Calculated properties

GaN(10-10), with one OH on each top Ga and one H on each top N, recoil ejection of NH from the surface, kick along the outward normal to the group NH as a whole, which has 3 N-Ga bonds to the surface and whose N lies 2.22 Å below the highest atom, 0.99 nm² cell at 0 K, one trajectory after a recoil of 8.318 eV by r2SCAN molecular dynamics => maximum substrate atom displacement at the moment of NH escape 1.22 Å